Computed values

Crystal	System	Theory	Remark	Result
interstitial H near the interface of SiO2 on 4H-SiC(1-100)	1.8 Å into the amorphous SiO2 from interface 2, bonded to 1 O at charge +1, bonded to 1 O at charge -1	HSE06	one site in one model; involves a charge that breaks a bond of the interface's own; the H stays a proton, with its electrons on the stack's own atoms; this method missed its lab check	defect effective U parameter centered on charge state 0 0.57 eV
O interstitial in an amorphous Ga-Zn mixed oxide (Ga:Zn = 5:1 by moles of metal)	where the defect of charge 0 is a peroxide species, each O coordinated to Ga and Zn, the first at 1.98 and 2.02 Å, the second at 1.89 and 2.06 Å, respectively	HSE06 (relaxed in HSE06)	a learned potential made the glass; not checked against measurements, and a related check on crystals missed; one site in one model; includes a lasting rearrangement of the glass	effective correlation energy U -0.84 eV
gallium on the hafnium site near the interface of a-HfO2 on a-In3GaZn2O8	distance to interface 2 = 2.0 Å, in a-HfO2, O coordination number 7	TASK	one site in one model; involves a charge at which the stack's own anions bond to each other; the same calculation in HSE06 missed its lab check	defect effective U parameter centered on charge state 0 -0.71 eV
vacancy on the Ga site near the interface of SiO2 and GaN (1-100)	4.3 Å from the interface 2 plane, in GaN, coordinated to 4 N	HISS	one site in one model; the defect moves or rebonds away from this site; not converged with the cell's size; the same calculation in HSE06 missed its lab check	defect effective U parameter centered on charge state +3 1.16 eV; defect effective U parameter centered on charge state +2 -0.25 eV; defect effective U parameter centered on charge state +1 -0.74 eV
interstitial H near the interface of HfO2 on GaN(0001)	5.1 Å into the GaN from interface 2, the N face, (000-1), of GaN against HfO2, bonded to 1 N at charge +1, bonded to 3 Ga at charge -1	TASK	one site in one model; the same calculation in HSE06 missed its lab check	defect effective U parameter centered on charge state 0 -2.62 eV
In_Si close to the interface of the a-SiO2/a-InGaZnO4 heterostructure, model no. 2	distance to interface 1 = 3.0 Å, in a-SiO2, O coordination number 4	TASK	one site in one model; involves a charge at which the stack's own anions bond to each other; the same calculation in HSE06 missed its lab check	defect effective U parameter centered on charge state 0 0.08 eV
interstitial O near SiO2 on polar Al0.25Ga0.75N faces	2.4 Å into the Al0.25Ga0.75N from interface 2, the N face, (000-1), of Al0.25Ga0.75N against SiO2, bonded to 2 Al + 2 Ga at charge +2, bonded to 2 Al + 1 Ga at charge -2	HISS	one site in one model; includes a wider rearrangement of the stack; not converged with the cell's size; an unsure charge correction; the same calculation in HSE06 missed its lab check	defect effective U parameter centered on charge state -1 -0.98 eV
vacant N site near the interface of Si3N4 on both polar faces of Al0.25Ga0.75N	within amorphous Si3N4, 1.5 Å from interface 1 (Al0.25Ga0.75N (0001), metal face, against Si3N4), site bound to 1 Ga + 2 Si	HISS	one site in one model; the defect moves or rebonds away from this site; not converged with the cell's size; the same calculation in HSE06 missed its lab check	defect effective U parameter centered on charge state 0 -0.56 eV
interstitial-type Ga defect near the boundary of non-crystalline Al2O3 on non-crystalline InGaZn4O7	depth 0.2 Å in amorphous Al2O3 measured from interface 1, bonds to 4 O in the +3 charge state and to 3 O and 2 Zn in the +1 state	r²SCAN	one site in one model; includes a wider rearrangement of the stack; the defect moves or rebonds away from this site; not converged with the cell's size; its depth differs with its charge; the same calculation in HSE06 missed its lab check	defect effective U parameter centered on charge state +2 -0.94 eV
O interstitial (O_i) near the interface, o-Hf0.5Zr0.5O2(100) on a-Al2O3	0.6 Å into the orthorhombic Hf0.5Zr0.5O2 from interface 1, bonded to 1 Hf + 1 O + 1 Zr at charge 0, bonded to 2 Al + 1 Hf + 1 Zr at charge -2	HISS	one site in one model; the defect moves or rebonds away from this site; its depth differs with its charge; the same calculation in HSE06 missed its lab check	defect effective U parameter centered on charge state -1 -0.99 eV
a-Y2O3/a-SiO2 interface with a nearby oxygen vacancy	a-Y2O3 side, 0.7 Å from interface 1, local coordination 1 Si + 3 Y	r²SCAN	one site in one model; a nearby site is lower; a lower state of another sort isn't counted; a lower structure may be missing; the same calculation in HSE06 missed its lab check	defect effective U parameter centered on charge state +1 0.49 eV
O interstitial in an amorphous In-Zn mixed oxide (In:Zn = 1:1 by moles of metal)	at a site where it rests at charge 0 as a peroxide ion, with O bonded to Zn at 1.99 Å, Zn at 2.16 Å, In at 2.21 Å, and O bonded to Zn at 2.12 Å, Zn at 2.19 Å, In at 2.30 Å	HSE06 (relaxed in HSE06)	a learned potential made the glass; not checked against measurements, and a related check on crystals missed; one site in one model; includes a lasting rearrangement of the glass	effective correlation energy U -0.66 eV
Zn on Si's site near the interface of pseudomorphic Si0.75Ge0.25 on Si(001)	2.0 Å deep on the Si side of interface 1, 4 Si bonds at the site	r²SCAN	one site in one model; a charge may be bound only by the small cell; the same calculation in HSE06 missed its lab check	defect effective U parameter centered on charge state +1 0.08 eV; defect effective U parameter centered on charge state 0 0.19 eV
O at an interstitial site in a-In2O3	site where the 0 charge state forms a peroxide anion, one O coordinated to three In at 2.17, 2.46 and 2.46 Å, the other to two In at 2.12 and 2.22 Å	HISS	a learned potential made the glass; not checked against measurements, and a related check on crystals missed; a single hole may be bound too weakly; one site in one model; may include the glass's own relaxation; includes a lasting rearrangement of the glass	effective correlation energy U -0.54 eV
interstitial H near the interface of Al2O3 on cation-terminated In0.5Ga0.5As(001)	0.1 Å into the amorphous Al2O3 from interface 1, the upper cation-terminated (001) face of In0.5Ga0.5As against Al2O3, bonded to 1 O at charge +1, bonded to 1 O at charge -1	HISS	one site in one model; the H stays a proton, with its electrons on the stack's own atoms; its depth differs with its charge; the same calculation in HSE06 missed its lab check	defect effective U parameter centered on charge state 0 -0.51 eV
As_Ga near the pseudomorphic In0.5Ga0.5As/InP(001) heterointerface	8.1 Å from the interface 1 plane, in In0.5Ga0.5As, coordinated to 4 As	TASK	one site in one model; the same calculation in HSE06 missed its lab check	defect effective U parameter centered on charge state +1 0.32 eV
interstitial-type O defect near the boundary of non-crystalline HfO2 on non-crystalline In2O3	at a depth of 0.3 Å in amorphous HfO2 from interface 2, bonded to 1 Hf + 2 O for q = +2 and to 3 Hf for q = -2	HISS	one site in one model; not converged with the cell's size; its depth differs with its charge; the same calculation in HSE06 missed its lab check	defect effective U parameter centered on charge state 0 2.02 eV
interstitial-type O defect near the boundary of non-crystalline Al2O3 on non-crystalline In3GaZn2O8	2.4 Å deep in amorphous In3GaZn2O8 measured from interface 1, +2 state with 2 Ga and 1 O neighbours, -2 state with 2 Ga and 1 Zn neighbours	HSE06	one site in one model; the defect moves or rebonds away from this site; not converged with the cell's size; this method missed its lab check	defect effective U parameter centered on charge state +1 0.63 eV
single O vacancy near where HfO2 meets the Ga-terminated (001) face of GaAs	0.4 Å into the amorphous HfO2 from interface 2, the lower cation-terminated (001) face of GaAs against HfO2, at a site bonded to 2 Ga + 1 Hf	HISS	one site in one model; the same calculation in HSE06 missed its lab check	defect effective U parameter centered on charge state 0 2.10 eV; defect effective U parameter centered on charge state -1 -0.15 eV
Si on Hf's site near the interface of monoclinic HfO2(001) on amorphous SiO2	0.4 Å into the monoclinic HfO2 from interface 2, at a site bonded to 7 O	HISS	one site in one model; includes a wider rearrangement of the stack; involves a charge at which the stack's own anions bond to each other; the same calculation in HSE06 missed its lab check	defect effective U parameter centered on charge state +1 -0.64 eV
interstitial-type H defect near the boundary of non-crystalline HfO2 on non-crystalline Al2O3	distance to interface 1 = 1.9 Å, in a-Al2O3, CN(O) = 1 at q = +1, CN(Al) = 2 at q = -1	TASK	one site in one model; the H stays a proton, with its electrons on the stack's own atoms; not converged with the cell's size; the same calculation in HSE06 missed its lab check	defect effective U parameter centered on charge state 0 -3.93 eV
substitutional N on the O site in amorphous Ga-Zn-O (Ga:Zn = 2:1)	average of 3 substituted O sites with 2 Ga and 2 Zn neighbors	HSE06	a learned potential made the glass; not checked against measurements, and a related check on crystals missed; a single hole may be bound too weakly	effective correlation energy U -0.37 eV
N on O's site near the interface of amorphous Al2O3 on amorphous InGaZnO4	6.6 Å into the amorphous InGaZnO4 from interface 2, at a site bonded to 2 Ga + 1 In + 1 Zn	TASK	one site in one model; includes a wider rearrangement of the stack; not converged with the cell's size; its depth differs with its charge; the same calculation in HSE06 missed its lab check	defect effective U parameter centered on charge state 0 0.14 eV
Si on Hf's site near the interface of Hf0.5Zr0.5O2/SiO2 on Si(001)	0.8 Å into the amorphous SiO2 from interface 2, the first interface of SiO2 with Hf0.5Zr0.5O2, at a site bonded to 5 O	HISS	one site in one model; includes a wider rearrangement of the stack; not converged with the cell's size; the same calculation in HSE06 missed its lab check	defect effective U parameter centered on charge state -1 -1.62 eV
a Mo vacancy near the interface of amorphous HfO2 on monolayer MoS2	3.1 Å into the monolayer MoS2 from interface 2, at a site bonded to 6 S	TASK	one site in one model; not converged with the cell's size; a broken-symmetry spin state; the same calculation in HSE06 missed its lab check	defect effective U parameter centered on charge state +3 0.12 eV
an O vacancy near the interface of amorphous La2O3 on amorphous SiO2	4.9 Å into the amorphous La2O3 from interface 1, at a site bonded to 4 La	r²SCAN	one site in one model; includes a wider rearrangement of the stack; the carrier is trapped on other atoms nearby; not converged with the cell's size; the same calculation in HSE06 missed its lab check	defect effective U parameter centered on charge state 0 0.34 eV
nitrogen on the oxygen site near the interface of a-HfO2 on a-InGaZn4O7	a-InGaZn4O7 side, 4.0 Å from interface 2, local coordination 1 Ga + 2 Zn	r²SCAN	one site in one model; includes a wider rearrangement of the stack; not converged with the cell's size; the same calculation in HSE06 missed its lab check	defect effective U parameter centered on charge state +3 -0.41 eV
indium on the aluminum site near the interface of a-Al2O3 on a-InGa3Zn2O8	distance to interface 2 = 2.3 Å, in a-Al2O3, O coordination number 4	TASK	one site in one model; involves a charge at which the stack's own anions bond to each other; the same calculation in HSE06 missed its lab check	defect effective U parameter centered on charge state +1 -0.21 eV
interstitial H near the interface of ZrO2/SiO2 on Si(001)	2.4 Å into amorphous ZrO2 from interface 2, the first SiO2/ZrO2 interface, bonded to 1 O at charge +1 and to 2 Zr at charge -1	HISS	one site in one model; the H stays a proton, with its electrons on the stack's own atoms; not converged with the cell's size; the same calculation in HSE06 missed its lab check	defect effective U parameter centered on charge state 0 -1.12 eV
an N vacancy near the interface of Al2SiO5 on GaN(0001)	1.5 Å into the GaN from interface 1, the Ga face, (0001), of GaN against Al2SiO5, at a site bonded to 4 Ga	HISS	one site in one model; the defect moves or rebonds away from this site; the same calculation in HSE06 missed its lab check	defect effective U parameter centered on charge state 0 -0.71 eV